compound, symmetry, method, result
Ba4SnTe5, I4/mmm, r2SCAN+rVV10, 5p-projected electron count per Ba site in the occupied bands 6.0; normalized first moment of the occupied Ba 5p projected density of states about the VBM -12.84 eV; 5s-projected electron count per Sn site in the occupied bands 1.9; normalized first moment of the occupied Sn 5s projected density of states about the VBM -5.84 eV; 5p-projected electron count per Sn site in the occupied bands 1.8; 5s-projected electron count per Te site in the occupied bands 1.8
weberite-type Gd3NbO7, Cmcm, r2SCAN meta-GGA, 5d-projected electron count per Gd site in the occupied bands 1.1; normalized first moment of the occupied Gd 5d projected density of states about the VBM -2.61 eV; 4f-projected electron count per Gd site in the occupied bands 7.1; normalized first moment of the occupied Gd 4f projected density of states about the VBM -2.35 eV; 4d-projected electron count per Nb site in the occupied bands 2.5; normalized first moment of the occupied Nb 4d projected density of states about the VBM -4.02 eV